{"compound": "LaVO3", "space_group": "Pnma", "system": "(100) surface, 8.2 Å film", "method": "r2SCAN", "remark": "not the ground state", "maximum local spin moment [Bohr magnetons]": 1.618}
{"compound": "UScS₃", "space_group": "Cmcm, No. 63", "method": "HISS", "maximum local spin moment [Bohr magnetons]": 2.429}
{"compound": "double perovskite La₂NiTiO₆", "system": "(010) surface plane, thickness t = 11.1 Å", "method": "PBEsol", "maximum local spin moment [Bohr magnetons]": 1.526}
{"compound": "post-perovskite MnGeO₃", "method": "PBEsol", "remark": "not the ground state", "maximum local spin moment [Bohr magnetons]": 4.447, "experiment": "MnGeO3 (orthopyroxene (enstatite type), Pbca): ordered moment 4.27 μB (for Mn, 4.2 K, first Mn sublattice, neutron diffraction)"}